DFT results

Within r²SCAN, CaGaSn (space group P63/mmc, No. 194) is found to have a formation enthalpy of -0.59 eV per atom.
Rb3Sr2RhO6 (space group C2/m) was studied in r²SCAN, where its formation enthalpy equals -1.78 eV per atom.
Cs2BaPb2S4 (space group C2/m) was studied in r²SCAN+rVV10, where its formation enthalpy equals -1.29 eV per atom.
Within r²SCAN, K3InV2O8 (space group P-3m1, No. 164) is found to have a formation enthalpy of -2.41 eV per atom.
NaCrTi2O6 (space group C2/c, No. 15) was studied in r²SCAN+U, where its formation enthalpy equals -2.85 eV per atom.
Y3Co7B2 (space group P63/mmc) was studied in r²SCAN, where its formation enthalpy equals -0.21 eV per atom.
Within r²SCAN+rVV10, C7H9N3O (space group P21/c, No. 14) is found to have a formation enthalpy of -0.17 eV per atom.
Within r²SCAN, Ni2Zn3 (space group P4/mmm, No. 123) is found to have a formation enthalpy of -0.20 eV per atom.
Within r²SCAN+rVV10, Cs3LaPm2S6 (space group C2/m, No. 12) is found to have a formation enthalpy of -2.16 eV per atom.
Pd2SnP (space group Pnma) was studied in r²SCAN, where its formation enthalpy equals -0.43 eV per atom.
La8PtAg2 (space group C2/m, No. 12) was studied in r²SCAN, where its formation enthalpy equals -0.32 eV per atom.
Within r²SCAN+rVV10, CuScGeTe3 (space group Cmcm, No. 63) is found to have a formation enthalpy of -0.54 eV per atom.